Calculated properties

reaction SiH3Cl* → SiH2Cl* + H* on Si-terminated CoSi2(111) precovered with 2.7 Me-amd per nm², 1.49 nm² cell, Me-amd: N,N'-dimethylacetamidinate
functional: rev-vdW-DF2
remark: this method missed its lab check on clean surfaces' barriers; the layer has a lower arrangement that the search missed; any barrier to entering the layer is left out; DFT didn't follow the whole path
energy of the transition state relative to the gas-phase reactant: -0.26 eV

α-quartz SiO2, complex of Hf at the Si position and Mg at the Si position (Hf_Si–Mg_Si), charge -1, spin 1/2, about C1 symmetry, nucleus: O with 1 Hf at 2.01 Å and 1 Mg at 2.03 Å, with the most spin
functional: DD-PBE0 on HSE06 geometries
remark: HSE06, which gave the structure, may spread the hole too far
isotropic ¹⁷O hyperfine coupling a: -52.5 MHz
axial ¹⁷O hyperfine coupling b (A∥ = a + 2b): -126 MHz
quadrupole coupling eQVzz/h of ¹⁷O: -15.6 MHz
net spin on the atom (in its Voronoi cell): 0.870 electrons

subsurface N_i in Pt(111), N adlayer at 10.6 at./nm² (5 at./cell), most weakly held atom buried at its energetically preferred site no more than 2.15 Å down, rest of the layer still on the surface
functional: rev-vdW-DF2
vibrational frequency of N in the fixed host (lowest of three modes): 534 cm⁻¹
vibrational frequency of N in the fixed host (middle of three modes): 605 cm⁻¹
vibrational frequency of N in the fixed host (highest of three modes): 632 cm⁻¹

added Mn atom in a-Al2O3, EF − E_VBM = Eg/2
functional: PBEsol on r2SCAN geometries
remark: not checked against measurements; a learned potential made the glass
most stable charge state: 2 e

MoP [P-6m2, hexagonal], Cr hopping between interstitial positions
functional: PBEsol on r2SCAN geometries
magnetic moment of Cr (at the transition state): 0 μB

SiHCl3(ads) → SiCl3(ads) + H(ads) on NbSi2(10-12) (Si termination, Br precoverage 6.5 nm⁻²), 1.53 nm² surface supercell
functional: harmonic transition-state theory on optB88-vdW//rev-vdW-DF2
remark: the same calculation in rev-vdW-DF2 missed its lab check on clean surfaces' barriers; the surface itself rearranges; the barrier may be too high, as the path starts above the reactants' lowest state; the layer rearranges into a higher form than its reference, and a lower one may exist; may be too fast, as any rise to the separated fragments isn't counted
log10 of the forward rate constant in s⁻¹ (200 °C): -3.4
log10 of the forward rate constant in s⁻¹ (300 °C): -0.8
log10 of the forward rate constant in s⁻¹ (400 °C): 1.0

zinc-blende GaAs [F-43m], Hf migration by the vacancy mechanism, path: the lowest for long-range travel, on Ga's site, paired with a vacancy of Ga, charge -2
functional: DFT-PBEsol
remark: a rival form or path lies close; the same calculation in r2SCAN missed its lab check
lowest principal value of the saddle's elastic dipole less the ground state's orientation average (positive if it expands the crystal): -3.0 eV
middle principal value of the saddle's elastic dipole less the ground state's orientation average (positive if it expands the crystal): 0.9 eV
highest principal value of the saddle's elastic dipole less the ground state's orientation average (positive if it expands the crystal): 4.6 eV

the aqueous cleavage of the Ge-Se bond of GeH2(OH)-SeGeH3 (a cluster model of GeSe) by acid hydrolysis with H3O⁺, 3 further explicit waters, etchant at 1 mol/L, an alternative to the lowest path found, associative path
functional: ωB97M-V/SMD//B3LYP-D4
remark: this method missed its lab check; a structure keeps a stray imaginary mode; probably too high, as the hydronium must stay beside the bond
Gibbs energy barrier at 25 °C (largest rise from the reactants or any minimum reached first): 103.1 kJ/mol

bare Ge(100), with buckled dimers (p(2×2)), band of the Mo-Cl stretch of Cl bonded to Mo (one mode per cell) at the reacting site after the step MoO2Cl2 → MoO2Cl* + Cl*, 1.3 nm² cell
functional: DFT-PBEsol
remark: the product may have lower forms
harmonic wavenumber: 405 cm-1

LiF(100) facet, ligand transfer F* + GaCl3 → Cl* + GaFCl2, which hands Cl to a top Li atom (originally bonded to 5 F), surface unit cell of 1.18 nm²
functional: RPBE//r2SCAN+rVV10
remark: not checked against measurements
adsorption energy before reaction (negative if bound): -0.35 eV
reaction energy (from the separated reactants to the separated products, in the surface's lowest form found): 0.78 eV

Mo(111) covered with a layer of atomic N, nitrogen coverage 5.8 nm⁻²
functional: BEEF-vdW on rescaled rev-vdW-DF2 geometries
remark: the same calculation in rev-vdW-DF2 missed its lab check on pure metals
mean adsorption energy per N atom (N taken from gaseous NH3 minus 3/2 H2, negative if exothermic): -0.61 eV

interfacial Cr in the Cu(111)/Ta-TaN(0001) coincidence interface (Ta-terminated TaN, WC structure type), substituting on the most open Cu site, one solute atom per 0.66 nm², matched at 4:3 surface cells, rotated by 30°, TaN strained by -0.6% and -0.6%
functional: DFT (r2SCAN)
remark: not checked against measurements; an idealized interface, with no sites tried inside the TaN
segregation energy from a substitutional site in bulk Cu (negative if bound): -0.13 eV

aqueous conversion of [In(C3H7NO2)(OH)(H2O)4]²⁺ (octahedral, singlet, ligand bound by 1 carboxyl O, protonated at amine N) to [In(C3H6NO2)(H2O)4]²⁺ (octahedral, singlet, ligand bound by 1 amine N and 1 carboxyl O), balanced by liquid water; ligand, in any protonation state: L-alaninate
functional: ωB97M-V/SMD//B3LYP-D4 with 12 explicit outer waters and a learned potential's vibrations
remark: not checked against measurements; unsure by about 10 kJ/mol; a structure keeps a stray imaginary mode
standard Gibbs energy change at 25 °C: 5.0 kJ/mol

substrate-free (0001) slab of 6 cation planes cut from hexagonal La2O3 (space group P-3m1), indexed on a 3.9 × 3.9 × 6.1 Å cell, 2×2 supercell, clean, 1 Al substituting for La per 53 Å² cell in the outermost cation layer
functional: r2SCAN+rVV10
remark: not checked against measurements; includes a lasting rearrangement of the host
solution energy (taking up corundum and giving off hexagonal La2O3): 1.219 eV per Al
change on doping in the vacuum-level step (face near the dopants minus far face): -1.37 eV

HfSiO4 [I41/amd], Al on Si's site next to Ti on Hf's site, in its lowest form at each charge
functional: DD-r2SCAN
remark: not checked against measurements
relaxation volume (charge 0): -1.4 Å³

gas-phase formation of RuH3Cl and SiH3Cl from RuH2Cl2 and SiH4 via ligand exchange
functional: PW6B95-D3(BJ)//ωB97X-D3(BJ)
remark: not checked against measurements; a species has a lower, rearranged form; a species is a high-lying singlet, not what would really form
reaction enthalpy at 298 K: 35.1 kJ/mol

glassy ZrSiO4, reaction Si-O + H2 → Si-H + H-O of one molecule with one Si-O bond, local environment of one typical 1.65 Å bond: 4 O around the attacked Si, 1 Si and 2 Zr around the leaving O, whose remaining bonds make 98° and 139° with that bond
functional: r2SCAN+rVV10
remark: this method missed its lab check on reaction energies; a learned potential made the glass; the search is unsure in glasses with a metal; the attacked bond doesn't fully break
reaction energy (from the free gas and the empty glass, negative if favourable): 1.81 eV

CoCp(CO)2 adsorbed on Co/Si-terminated CoSi(100) precovered with 14.1 Si per nm², 1.56 nm² surface supercell
functional: rev-vdW-DF2
remark: this method missed its lab check on clean surfaces; the surface itself rearranges
adsorption energy (negative if bound): -1.27 eV
change in adsorption energy from the clean surface (positive if weaker): 0.96 eV

reaction Rh(acac)(cod)* → Rh(cyclo[CCH2CH2CHCHCH2CH2CH])(acac)* + H* on Rh(211) precovered with 11.2 H per nm², 1.78 nm² cell, acac: acetylacetonate, cod: 1,5-cyclooctadiene
functional: rev-vdW-DF2
remark: this method missed its lab check on clean surfaces' barriers
activation barrier from the adsorbed reactant: 0.19 eV
energy of the transition state relative to the gas-phase reactant: -2.04 eV

corundum (Al2O3), complex of C at the Al position and Si at the Al position (C_Al–Si_Al), q = +1, S = 1/2, approximately C3 symmetry
functional: DD-PBE0 on HSE06 geometries
net spin on all the Al atoms: 0.05 electrons
net spin on all the C atoms: 0.69 electrons
net spin on all the O atoms: 0.27 electrons
net spin on all the Si atoms: 0.00 electrons

Si0.5Ge0.5(100)-(2×1), with one Cl on each dimer atom, C atom (in C2H5; bonded to 2 H and C, and to Ge of the surface) of reacted GaEt3 (split into C4H10ClGa (with Cl from the slab, on Cl) and C2H5 (on Ge)), coverage 0.82 per nm²
functional: HSE06 ΔSCF on r2SCAN+rVV10 geometries
remark: not checked against measurements; one random arrangement of the alloy; other products may be lower
core-level C 1s binding-energy shift (relative to C bonded to 2 H, C and Ga in gaseous GaEt3): 0.01 eV

OsAl [Pm-3m, cubic], Mo at the Al position (Mo_Al)
functional: optB86b-vdW on r2SCAN geometries
remark: not checked against measurements
solution energy (against bulk Mo and bulk Al): 0.50 eV

reaction Al(C2H5)2(Cp)* → Al(C2H5)(Cp)* + C2H5* on Al-terminated Ni2Al3(10-11)
functional: harmonic transition-state theory on RPBE//rev-vdW-DF2
remark: an adsorbate's ring lies on the surface, and has nearly left its metal; no saddle was found on the path
log10 of the forward rate constant in s⁻¹ (200 °C): 8.6
log10 of the forward rate constant in s⁻¹ (300 °C): 9.2
log10 of the forward rate constant in s⁻¹ (400 °C): 9.7
log10 of the backward rate constant in s⁻¹ (300 °C, per site at unit coverages): 4.0

heavily doped Ge (Fd-3m) with Cd substituting for 1.56% of the host atoms (6.8×10²⁰ cm⁻³), neutral dopants in a periodic supercell, undoped r2SCAN lattice parameters, without SOC, CBM taken at L
functional: HSE06 on r2SCAN geometries
remark: not checked against measurements
shift on doping of the lowest level into which the conduction band edge splits: 0.042 eV
spectral weight of the lowest level into which the conduction band edge splits: 73 %
shift on doping of the second-lowest level into which the conduction band edge splits: 0.278 eV
spectral weight of the second-lowest level into which the conduction band edge splits: 13 %

2H-MoSe2, interstitial Co (Co_i)
functional: hybrid DFT (HSE06)
remark: a lower state may be missing; a charge may not be stable; this method missed its lab check
lowest stable charge: -1 e

clean GaAs(110) under −3.0% biaxial strain, neutral Al atom on Ga's site, surface cell area 1.27 nm²
functional: r2SCAN+rVV10
Bader charge of the Al atom (in the top atomic layer): 1.97 e
Bader charge of the Al atom (in the second atomic layer): 2.09 e
Bader charge of the Al atom (in the third atomic layer): 2.12 e
Bader charge of the Al atom (in the fourth atomic layer): 2.13 e
Bader charge of the Al atom (in the sixth atomic layer): 2.13 e

amorphous mixed oxide of indium, gallium and zinc in the atomic proportions 2:3:1, Zn atom (neighbours O at 1.88, 1.90, 1.94 and 2.31 Å; nearest metal In at 3.09 Å), defect-free, melt-quenched sample 5
functional: HSE06 ΔSCF on r2SCAN geometries
remark: not checked against measurements; a learned potential made the glass
core-level Zn 2p binding-energy shift (relative to its element's mean in the defect-free film): 0.36 eV

reaction Si3H8* + I* → SiH3SiH2SiH2* + HI* on Si-terminated tetragonal MoSi2(112) precovered with 5.6 I per nm², 1.24 nm² surface supercell
functional: rev-vdW-DF2
remark: this method missed its lab check on clean surfaces' barriers; the surface itself rearranges; the layer rearranges into a higher form than its reference, and a lower one may exist; the barrier may be far too high, as the path may not begin at the reactant's lowest pose; the search may have missed a lower arrangement of the layer
activation barrier from the separately adsorbed reactants: 1.37 eV
reverse activation barrier from the separately adsorbed products: 0.83 eV

interstitial H in amorphous In-Sn oxide (In:Sn = 5:1), 155-atom sample no. 2, Fermi level at the conduction band minimum, against ½H2
functional: DFT (r2SCAN)
remark: a learned potential made the glass; the activation energy is too high, to judge by measurements on In-Ga-Zn oxides
lowest formation energy plus long-range migration barrier (charge +1): -0.62 eV

K-doped polar orthorhombic Hf0.5Zr0.5O2 (Pca2₁) with K on 6.25% of cation sites and charge-compensating vacancies on 4.69% of O sites, unstressed, disorder represented by a single Hf15Zr15K2O61 quasirandom cell
functional: DFT-PBEsol
remark: not checked against measurements; a more distorted form of the stress-free polar phase is lower
calculated band gap (counting any defect levels): 3.52 eV

zinc blende ZnSe [F-43m, cubic], interstitial Se (Se_i), charge 0, atom: Zn with 4 Se at 2.42 to 2.49 Å, 2.5 Å from the defect
functional: r2SCAN ΔSCF
remark: such values missed their lab check, which had only other elements
core-level Zn 2p binding-energy shift (relative to the perfect crystal): -0.09 eV
initial-state part of the Zn 2p shift (relative to the perfect crystal): -0.09 eV
final-state (screening) part of the Zn 2p shift (relative to the perfect crystal): 0.00 eV

Si(110), with one H on each top Si atom, after replacing 9.6 H per nm² by I, reaction H(surface) + HI(g) → I(surface) + H2(g), 1.25 nm² cell
functional: rev-vdW-DF2//r2SCAN+rVV10
remark: r2SCAN+rVV10 missed its lab check on metals; a rebuilt layer, which a real surface needn't reach
mean reaction energy (from zero up to this coverage): -0.51 eV
mean reaction energy (from 7.2 per nm² up to this coverage): -0.12 eV